DFT results

- orthorhombic Ca₃AlSb₃ [No. 62]: derived from AMSET without the carriers' screening of phonons (r²SCAN's bands fitted to HSE06's, with spin-orbit coupling), and from the phonons' Boltzmann equation (r²SCAN+rVV10) figure of merit zT at 900 K and optimal hole doping, with κ_l scaled from its 300 K value 0.55